Within HSEsol, the (001) surface of cotunnite-type MnF2 (Pnma) (3.4 Å film) (remark: not the ground state) is found to have a magnetic moment of 1.67 μB/atom. SrAuBiSe3 (P21/m) was studied in r2SCAN meta-GGA, where its formation energy equals -0.92 eV/atom. Ni14SiV (P4/mmm) was studied in DFT (PBEsol), where its density of states within about 0.4 eV of the Fermi level equals 1.407 states/eV per atom, its spin polarisation near the Fermi level equals -28.04 % and its largest spin moment on one atom equals 0.504 μB. Within SevenNet-l3i5 (machine-learned potential), AuInPd4 (C2/m) is found to have a volume of 16.7 Å³/atom.